| Compound | Space group | System | Functional | Remark | Result |
|---|---|---|---|---|---|
| Ba2GeAs2 | P21/c | - | HSE06 hybrid DFT | - | computed minimum direct band gap 1.17 eV; computed band gap including spin-orbit coupling 0.90 eV |
| InYSe3 | R3m | (10-17) facet | r²SCAN+D4 | - | surface energy per unit area 0.57 J m-2 |
| Ga2TeS2 | I4_1md | (211) facet | r2SCAN meta-GGA | may be polar | surface energy per unit area 0.58 J m-2 |
| ScRuGa2 | P21/m | (001) surface | r2SCAN meta-GGA | - | workfunction 3.56 eV |